Computed values

CdO, (001) thin film, thickness ≈ 12 Å, Sr substituted for the outermost Cd by PBE+D3 => EA 2.3 eV
Mg6Cu16Si7-type Hf6Ni16Ge7, tin replacing germanium (site 2 of 2), 1 out of 7 by PBE (remark: doubtful: it includes the strain energy of another functional's geometry) => substitution energy 1.3 eV
Ti3Se4 (space group P63/m) by WC => average DOS within approximately ±0.4 eV of the Fermi level 0.623 states/eV per atom
In3PAsSb (010) (space group Cm), film thickness 8.9 Å by HSE06 => calculated direct band gap 1.629 eV
WSSe (space group R3m), two-dimensional (2D) nanosheet, N = 4 layers by LDA (remark: doubtful) => WF 3.5 eV
TiIrO4 (space group I-4m2), neutral Ir-on-Ti antisite, 30-atom cell by PBE => mean outward relaxation of the nearest neighbours around the defect 0.021 Å, maximum host-atom displacement 0.052 Å
NiRu (space group P4/mmm) by PBE => volume per atom 12 Å³ per atom
ordered W0.5Mo0.5Si2, (100) thin film, t_film ≈ 9 Å, surface ∥ parent {110}_tet, Nb replacing the outermost Mo by PBE => average DOS within approximately ±0.2 eV of the Fermi level 0.501 states/eV per atom
C49 TiSi2 (001) (space group Cmcm), film thickness 7.1 Å by r2SCAN => WF 4.5 eV [lab value: TiSi2 (Fddd): work function 3.95 eV]
MoSi2-type OsAl2, neutral interstitial oxygen, Os-rich chemical potentials, 27 atoms per supercell, biaxial ε_∥ = -1.6% in (001) by PBE => formation enthalpy -0.9 eV
ThCr2Si2-type BaPd2As2, neutral barium vacancy defect, supercell of 25 atoms by PBE => average DOS within approximately ±0.4 eV of the Fermi level 0.566 states/eV per atom
Hf2TiVO8 (space group P1) by PBE+U => maximum site-projected spin moment 0.996 μ_B
Al4B4N7As (space group Pm), carbon replacing nitrogen (site 2 of 7), C doping level: 3.57% by LDA (remark: doubtful: the k-mesh, or the interpolation on it, may be too coarse) => average DOS within approximately ±0.4 eV of the Fermi level 0.018 states/eV per atom
CaGa2, (10-10) thin film, thickness ≈ 8 Å, In substituted for the outermost Ga by PBEsol+D3(BJ) (remark: doubtful) => average DOS within approximately ±0.2 eV of the Fermi level 0.542 states/eV per atom
MnFePdNi (110) (space group P4mm), film thickness 7.6 Å by PW91 => calculated electronic band gap 0.0 eV
In4GaAlSb6 (space group Pm), neutral Sb-on-In antisite (site 4 of 4), 24-atom cell, from the pure elements by r2SCAN (remark: doubtful) => formation enthalpy 1.7 eV
VSiC2 (space group P63mc), neutral antisite silicon on the carbon sublattice (next to 3 Si and 1 V), supercell of 32 atoms by LDA => average DOS within approximately ±0.4 eV of the Fermi level 0.534 states/eV per atom
PdAl2 (311) (space group Fm-3m), film thickness 3.6 Å by r2SCAN => surface energy σ 1.6 J/m2
KMgAs (100) (space group P4/nmm), film thickness 4.6 Å by RPBE (remark: doubtful: it includes the strain energy of another functional's geometry) => surface energy σ 0.4 J/m2
ordered AlAs0.5P0.5 (space group P-4m2) by PBEsol => calculated electronic band gap 1.1 eV
SbSI (space group Pnma), selenium replacing sulfur, 1 out of 8 by PBE+D3(BJ) => lattice parameter a 8.463 Å, unit-cell edge length b 4.062 Å, length of lattice vector c 10.15 Å, average bond length at the dopant site (3 nearest neighbors) 2.742 Å, per-atom volume change ΔV/V_0 0.899 %
InGaAl2P4 (space group Pm), Hg substituting for In, 1 in 4 by LDA (remark: doubtful: it includes the strain energy of another functional's geometry) => substitution energy 1.4 eV
ordered Sn0.5Ge0.5O2 (space group Pnc2), neutral antisite tin on the germanium sublattice, 24 atoms per supercell, pure elements as reference by PBE (remark: doubtful: it includes the strain energy of another functional's geometry) => formation enthalpy 0.6 eV
BiSb3Se2Te4, Ge substituting for Sb (site 1 of 3) in a sheet, 1 in 6 by PBEsol => lattice parameter a 4.128 Å, unit-cell edge length b 7.191 Å, thickness d from the bottommost to the topmost atom 7.078 Å, average bond length at the dopant site (6 nearest neighbors) 2.861 Å, relative change in area per atom -1.700 %
ordered TiSi0.5Ge0.5 (100) (space group C2/m), film thickness 8.9 Å by PBE => average DOS within approximately ±0.2 eV of the Fermi level 0.725 states/eV per atom
Cd3S2Se (010) (space group Imm2), film thickness 18.8 Å by r2SCAN => EA 4.5 eV
ordered Ga0.75Al0.25P0.5As0.5 (space group Pm) by PBE => volume per atom 22 Å³ per atom
TiSnS4 (space group C2/m), sheet, 1 layer by LDA (remark: doubtful) => WF 6.5 eV
Cd3Br4Cl2 (space group P-1), two-dimensional (2D) nanosheet, N = 2 layers by PBEsol+D3 => calculated direct band gap 3.183 eV
NaTl, (001) thin film, roughly 8 angstroms thick by revPBE+D3(BJ) => average DOS within approximately ±0.2 eV of the Fermi level 0.648 states/eV per atom
ordered Mg0.8Cd0.2S (100) (space group I-4m2), film thickness 8.1 Å by HSE03 => calculated electronic band gap 3.5 eV
InGa5As6 (space group P1), neutral gallium vacancy defect (site 4 of 5), 24 atoms per supercell, pure elements as reference by SevenNet-0+D3(BJ) (machine-learned potential) => formation enthalpy 2.0 eV